Computed values

compound  symmetry  case  functional  remark  result
non-crystalline Al2O3 carrying 7.2 OH per nm² of surface  -  N atom (in C8H25MoN4; bonded to 2 C and Mo; accepting an H bond from O) of reacted Mo(NMe2)4 (turned into C8H25MoN4 (with H from the slab, on O)), at a coverage of 0.90/nm²  r²SCAN on r²SCAN+rVV10 geometries  one small patch, and a learned potential made the glass; the surface is metastable, as it has a lower form; other products may be lower  ground-state Bader charge of N -1.21 e; Q_Bader of N (final state, incl. core-hole charge) -1.16 e; Bader electron gain ΔN of the adsorbate in response to core ionization (overestimates the transferred charge) 0.11
amorphous Si3N4 bearing 4.3 NH2 groups and 4.3 NH groups per square nanometer  -  surface N atom (bonded to Si, and to Mo of the adsorbate; 0.6 Å below the adsorbate-free surface's top heavy atom) beside reacted MoF6 (split into F5Mo (on N) and F (on Si)), at a coverage of 0.86/nm²  r²SCAN on r²SCAN+rVV10 geometries  one small patch, and a learned potential made the glass; the surface is metastable, as it has a lower form; other products may be lower; less sure, as electrons probably drifted into a level that the hole pulls down  Q_Bader of N (final state, incl. core-hole charge) -1.23 e
α-cristobalite SiO2(101) slab with single (Q3) silanols at a coverage of 4.9 nm⁻²  -  N atom (in H3N2Ru; bonded to H, N and Ru; accepting an H bond from O) of the adsorbed product of the step O-Ru(C5H5)* + N2H4 → O-Ru(NHNH2)* + CpH (earlier: RuCp2 binds at O-H and loses Cp as CpH), at a coverage of 0.61/nm²  r²SCAN on r²SCAN+rVV10 geometries  the product may have lower forms  ground-state Bader charge of N -0.75 e; Q_Bader of N (final state, incl. core-hole charge) -0.80 e; Bader electron gain ΔN of the adsorbate in response to core ionization (overestimates the transferred charge) 0.30
gaseous tetrakis(dimethylamido)molybdenum (Mo(NMe2)4)  -  N atom (bonded to 2 C and Mo; one of 4 alike), isolated molecule  r²SCAN on r²SCAN+rVV10 geometries  -  ground-state Bader charge of N -1.20 e; Q_Bader of N (final state, incl. core-hole charge) -1.16 e
gaseous 1,3-dimethylimidazol-2-ylidene (IMe)  -  N atom (bonded to 3 C; one of 2 alike), isolated molecule  r²SCAN on r²SCAN+rVV10 geometries  -  ground-state Bader charge of N -1.36 e; Q_Bader of N (final state, incl. core-hole charge) -1.22 e
Si2N2O  #36  C_N–Va_O pair, charge -1, atom: N with 3 Si at 1.70 to 1.75 Å, 2.8 Å from the defect  DFT-r2SCAN  -  ground-state Bader charge of N -2.31 e; Bader charge difference Δq of N (defective minus pristine crystal) 0.00 e
bare (0001)-oriented ruthenium surface  -  N atom (bonded to 2 H and C, and to Ru of the surface) of intact adsorbed BuNH2, at a coverage of 0.99/nm²  r²SCAN on r²SCAN+rVV10 geometries  -  ground-state Bader charge of N -1.17 e; Q_Bader of N (final state, incl. core-hole charge) -1.28 e; Bader electron gain ΔN of the adsorbate in response to core ionization (overestimates the transferred charge) 0.50
m-ZrO2  -  N_O–Si_Zr pair, charge -1, on the O site with 4 Zr at 2.15 to 2.27 Å, atom: N with 1 Si at 1.75 Å and 3 Zr at 2.25 to 2.34 Å, part of the defect  DFT-r2SCAN  -  ground-state Bader charge of N -1.92 e
OH-covered 4H-SiC (0001) face (one OH per topmost silicon atom)  -  N atom (in C8H26N4Zr; bonded to 2 C and Zr; one of 2 alike) of reacted Zr(NMe2)4 (turned into C8H26N4Zr (with H2 from the slab, on O)), at a coverage of 1.02/nm²  r²SCAN on r²SCAN+rVV10 geometries  an idealized termination; other products may be lower  ground-state Bader charge of N -1.27 e; Q_Bader of N (final state, incl. core-hole charge) -1.20 e; Bader electron gain ΔN of the adsorbate in response to core ionization (overestimates the transferred charge) 0.16; CLS_max − CLS_min for N 1s over like atoms (initial state) 0.13 eV
bare Mo(110)  -  N atom (in NH2; bonded to 2 H, and to 2 Mo of the surface; one of 2 alike) of the adsorbed product of the step N2H4 → NH2* + NH2* (N2H4 dissociates at its N-N bond), coverage 0.89 per nm²  r²SCAN on r²SCAN+rVV10 geometries  the product may have lower forms  ground-state Bader charge of N -1.35 e; Q_Bader of N (final state, incl. core-hole charge) -1.31 e; Bader electron gain ΔN of the adsorbate in response to core ionization (overestimates the transferred charge) 0.54
Si(100)-(2×1), with one OH and one H on each dimer, and every OH on the same side of the row  -  N atom (in N2, which has no bond to the surface; bonded to N; one of 2 alike) of reacted N2O (split into N2 (with no bond to the surface) and O (on Si)), coverage 0.85 per nm²  r²SCAN on r²SCAN+rVV10 geometries  other products may be lower  ground-state Bader charge of N -0.07 e
wurtzite GaN  -  As_N, charge 0, atom: N with 4 Ga at 1.96 Å, 5.2 Å from the defect  DFT-r2SCAN  -  ground-state Bader charge of N -1.63 e; Bader charge difference Δq of N (defective minus pristine crystal) -0.02 e
clean (101)-oriented anatase-type TiO2 surface  -  N atom (in C2H6N; bonded to 2 C, and to Ti of the surface) of the adsorbed product of the step Hf(NMe2)4 → Hf(NMe2)3* + NMe2*, at a coverage of 0.86/nm²  r²SCAN on r²SCAN+rVV10 geometries  the product may have lower forms  ground-state Bader charge of N -1.21 e; Q_Bader of N (final state, incl. core-hole charge) -1.17 e; Bader electron gain ΔN of the adsorbate in response to core ionization (overestimates the transferred charge) 0.37
clean c-TaN(100) with a distorted structure  -  surface N atom (bonded to 4 Ta, and to B of the adsorbate; 0.2 Å above the adsorbate-free surface's top heavy atom) beside reacted B2H6 (rearranged), at a coverage of 0.65/nm²  r²SCAN on r²SCAN+rVV10 geometries  the thin slab distorts; the surface is metastable, as it has a lower form; other products may be lower  ground-state Bader charge of N -1.84 e; Q_Bader of N (final state, incl. core-hole charge) -1.53 e
BN  F-43m  vacancy of N next to interstitial H, charge 0, atom: N with 4 B at 1.55 to 1.59 Å, 2.5 Å from the defect  DFT-r2SCAN  -  ground-state Bader charge of N -2.19 e; Bader charge difference Δq of N (defective minus pristine crystal) 0.00 e
bare (110)-oriented tungsten surface  -  N atom (in H7NSi3; bonded to 3 Si, and to W of the surface) of reacted trisilylamine (split into H8NSi3 (on W) and H (on W)), at a coverage of 0.88/nm²  r²SCAN on r²SCAN+rVV10 geometries  other products may be lower  ground-state Bader charge of N -2.20 e; Q_Bader of N (final state, incl. core-hole charge) -1.73 e; Bader electron gain ΔN of the adsorbate in response to core ionization (overestimates the transferred charge) 0.92
TaN(001)–amorphous Al2O3–TaN(001) junction  -  N atom (bonded to 6 Ta at 2.20 to 2.27 Å; 4.4 Å into the electrode from the electrode's outer plane) in a stack  DFT-r2SCAN  one small model of the interface; the stack has a lower, rebuilt form  ground-state Bader charge of N -1.84 e
bare, unpassivated (100) TiN  -  N atom (bonded to 2 C and Ta; N-C 1.44 Å, N-Ta 2.06 Å) of intact adsorbed Ta(NMe2)5, at a coverage of 0.86/nm²  r²SCAN on r²SCAN+rVV10 geometries  -  ground-state Bader charge of N -1.24 e
w-AlN  -  Y_Al, q = 0  DFT-r2SCAN  -  mean Bader charge on 4 N atoms at 2.2 Å from the defect centre -2.27 e; Bader charge on a single N atom at 2.9 Å from the defect centre -2.40 e; mean Bader charge on 3 Al atoms at 3.1 Å from the defect centre 2.40 e; mean Bader charge on 7 Al atoms at 3.2 Å from the defect centre 2.40 e; mean Bader charge on 2 N atoms at 3.6 Å from the defect centre -2.40 e; Bader charge on a single Al atom at 4.9 Å from the defect centre 2.40 e
gaseous methylamine (MeNH2)  -  N atom (bonded to 2 H and C), free gas-phase molecule  r²SCAN on r²SCAN+rVV10 geometries  -  ground-state Bader charge of N -1.15 e; Q_Bader of N (final state, incl. core-hole charge) -1.18 e
(111) surface of iridium with 25% of its fcc hollows occupied by oxygen in a 2×2 superstructure  -  N atom (bonded to 2 C and Ta; N-C 1.45 to 1.46 Å, N-Ta 2.04 Å; one of 2 alike) of intact adsorbed Ta(NMe2)5, at a coverage of 0.98/nm²  r²SCAN on r²SCAN+rVV10 geometries  at best metastable, as a reacted form is lower  ground-state Bader charge of N -1.26 e
gaseous tetrakis(ethylmethylamido)hafnium (Hf(NEtMe)4)  -  N atom (bonded to 2 C and Hf; one of 4 alike), free gas-phase molecule  r²SCAN on r²SCAN+rVV10 geometries  -  ground-state Bader charge of N -1.31 e; Q_Bader of N (final state, incl. core-hole charge) -1.20 e; CLS_max − CLS_min for N 1s over like atoms (initial state) 0.06 eV
clean amorphous InGaZnO4 surface  -  N atom (bonded to 2 C and Zr, and to Ga of the surface) of intact adsorbed Zr(NMe2)4, at a coverage of 0.86/nm²  r²SCAN on r²SCAN+rVV10 geometries  one small patch, and a learned potential made the glass; partly dissociated, with a bond stretched by over 18%  ground-state Bader charge of N -1.28 e; Q_Bader of N (final state, incl. core-hole charge) -1.21 e; Bader electron gain ΔN of the adsorbate in response to core ionization (overestimates the transferred charge) 0.24
argutite (GeO2)  -  N_O–Va_O pair, charge -1, atom: N with 3 Ge at 1.80 to 1.85 Å, part of the defect  DFT-r2SCAN  -  ground-state Bader charge of N -1.58 e